compound & space group & system & functional & remark & transverse orbital magnetoresistance Δρ/ρ (averaged over three axes, with field times mean free path at 100 T nm) [%] & transverse orbital magnetoresistance Δρ/ρ (averaged over three axes, with field times mean free path at 1000 T nm) [%] & longitudinal orbital magnetoresistance Δρ/ρ (averaged over three axes, with field times mean free path at 100 T nm) [%] & longitudinal orbital magnetoresistance Δρ/ρ (averaged over three axes, with field times mean free path at 1000 T nm) [%] \\
\hline
LuNi2Si2 & I4/mmm & r2SCAN structure & PBEsol + Boltzmann transport with a constant mean free path & not checked against measurements & 0.82 & 24 & 0.42 & 11 \\
cubic Al$_{2}$PdLi & Fm-3m & r2SCAN-optimized geometry & r²SCAN + spin-orbit coupling + Boltzmann transport with a constant mean free path & not checked against measurements & 0.52 & 18 & 0.33 & 15 \\
Ca3Pb & Pm-3m & r2SCAN structure & PBEsol + Boltzmann transport with a constant mean free path & not checked against measurements; it has a gap, or nearly one, in some functional, so may be no metal; the lattice has imaginary phonons at 295 K in one or more functionals & 5.2 & 150 & 2.9 & 23 \\
LiMgPdSn & F-43m & r2SCAN structure & PBEsol + Boltzmann transport with a constant mean free path & not checked against measurements & 0.64 & 21 & 0.54 & 17 \\
Ba3CrN3 & P63/m & r2SCAN structure & LAK + Boltzmann transport with a constant mean free path & not checked against measurements; the structure isn't fully relaxed & 0.54 & 43 & 0.36 & 23 \\
monoclinic Mo$_{2}$Lu$_{2}$C$_{3}$ & C2/m & r²SCAN geometry, b < c < a setting & HSE06 + Boltzmann transport with a constant mean free path & not checked against measurements & 1.7 & 57 & 0.78 & 26 \\
La4Pb3 & I-43d & r2SCAN structure & PBEsol + Boltzmann transport with a constant mean free path & not checked against measurements; its Fermi surface is small, so slight doping could change this greatly; it has a gap, or nearly one, in some functional, so may be no metal & 9.9 & 270 & 1.6 & 12 \\
tetragonal Nb$_{5}$Ba$_{2}$O$_{9}$ & P4/mmm & r2SCAN-optimized geometry & r²SCAN + Boltzmann transport with a constant mean free path & not checked against measurements & 0.73 & 50 & 0.052 & 0.55 \\
hexagonal Ta$_{3}$Bi$_{2}$S$_{6}$ & P6$_{3}$/mcm & r2SCAN-optimized geometry & LAK + Boltzmann transport with a constant mean free path & not checked against measurements & 1.4 & 25 & 0.16 & 2.6 \\
monoclinic MoTe$_{2}$ & - & r2SCAN-optimized geometry with lattice parameters b < a < c & HSE06 + Boltzmann transport with a constant mean free path & not checked against measurements; without dispersion, so weakly bound layers or chains may lie too far apart; its Fermi surface is small, so slight doping could change this greatly & 5.8 & 160 & 0.88 & 8.6 \\
cubic PbMgLi$_{2}$ & Fm-3m & r2SCAN-optimized geometry & r²SCAN + Boltzmann transport with a constant mean free path & not checked against measurements & 1.4 & 43 & 0.94 & 15 \\
BaIrP & P213 & r2SCAN structure & LAK + Boltzmann transport with a constant mean free path & not checked against measurements & 0.80 & 41 & 0.36 & 12 \\
orthorhombic TiAs$_{2}$ & Pnnm & relaxed using the r2SCAN functional, c the shortest axis and b the longest & PBEsol + Boltzmann transport with a constant mean free path & not checked against measurements & 2.7 & 73 & 1.0 & 16 \\
LaIrSi-type PtBaAs & - & r2SCAN-optimized geometry & r²SCAN + Boltzmann transport with a constant mean free path & not checked against measurements; without dispersion, so weakly bound layers or chains may lie too far apart & 3.1 & 160 & 0.53 & 6.7 \\
hcp Sr & - & r2SCAN-optimized geometry & PBEsol + Boltzmann transport with a constant mean free path & not checked against measurements & 5.3 & 100 & 1.6 & 30 \\
hexagonal Pt$_{2}$Ca & P6$_{3}$/mmc & r2SCAN-optimized geometry & HSE06 + Boltzmann transport with a constant mean free path & not checked against measurements & 1.9 & 59 & 0.82 & 12 \\
cubic RhHf$_{2}$ & Fd-3m & r2SCAN-optimized geometry & r²SCAN + spin-orbit coupling + Boltzmann transport with a constant mean free path & not checked against measurements & 2.2 & 43 & 0.45 & 6.1 \\
orthorhombic AlYSi & Cmcm & r²SCAN meta-GGA geometry, axes labelled b, c, a from longest to shortest & r²SCAN + spin-orbit coupling + Boltzmann transport with a constant mean free path & not checked against measurements & 1.3 & 39 & 0.45 & 15 \\
orthorhombic VYB$_{4}$ & Pbam & relaxed using the r2SCAN functional, c the shortest axis and b the longest & r²SCAN + spin-orbit coupling + Boltzmann transport with a constant mean free path & not checked against measurements & 3.7 & 110 & 1.5 & 22 \\
tetragonal Be$_{2}$Ta$_{3}$ & P4/mbm & r2SCAN-optimized geometry & r²SCAN + Boltzmann transport with a constant mean free path & not checked against measurements & 1.1 & 28 & 0.38 & 8.4 \\
tetragonal Sn$_{2}$ZnY & P4/nmm & r2SCAN-optimized geometry & LAK + Boltzmann transport with a constant mean free path & not checked against measurements & 2.8 & 71 & 1.8 & 37 \\
orthorhombic ZnPtSc & Cmcm & r²SCAN meta-GGA geometry, axes labelled b, c, a from longest to shortest & PBEsol + Boltzmann transport with a constant mean free path & not checked against measurements & 1.7 & 37 & 0.73 & 19 \\
tetragonal Ir$_{2}$BaP$_{2}$ & I4/mmm & r2SCAN-optimized geometry & r²SCAN + spin-orbit coupling + Boltzmann transport with a constant mean free path & not checked against measurements & 0.50 & 23 & 0.26 & 11 \\
tetragonal RhTi$_{2}$ & I4/mmm & r2SCAN-optimized geometry & r²SCAN + Boltzmann transport with a constant mean free path & not checked against measurements & 0.44 & 19 & 0.22 & 11 \\